Simulation summary

Compound  Symmetry  Theory  ΔHf [eV atom⁻¹]
CuAg5Se4  Immm, No. 71  r2SCAN  -0.1
AlBaSi  P-6m2, No. 187  r2SCAN  -0.5
Ga2NbTi  Amm2, No. 38  r2SCAN  -0.5
GaAgPdMg  F-43m, No. 216  r2SCAN  -0.4
PtFeHf2  P4/mmm, No. 123  r2SCAN  -0.6
YLaK2Te4  P2/m, No. 10  r2SCAN+rVV10  -1.7
Ga3In8Ag2  Cmmm, No. 65  r2SCAN  0.0
Ni2F5  C2/m, No. 12  r2SCAN+U  -1.9
Rh6FeCr5  Immm, No. 71  r2SCAN  -0.2
GaCu4Eu  Cmmm, No. 65  r2SCAN  -0.2
Mo2NCl8  P2/c, No. 13  r2SCAN+U+rVV10  -0.8
Fe3TlTe3  P2_1/m, No. 11  r2SCAN  -0.1